crystal	symmetry	system	functional	valence band maximum below the vacuum level [eV]
(001)-oriented C₂H₂AgClN₂S₂ surface	No. 19	top layer S, then Ag, from the bulk band edges	r²SCAN+rVV10	6.03